[r²SCAN] Y3AgSnS7 [P63], 119Sn Mössbauer spectrum: Sn isomer shift relative to CaSnO3 or SnO2 = 1.37 mm/s, Sn Mössbauer ΔE_Q = 0.30 mm/s, electric field gradient V_zz at Sn = -3.65 ×10²¹ V/m², Sn quadrupolar asymmetry parameter η_Q = 0.00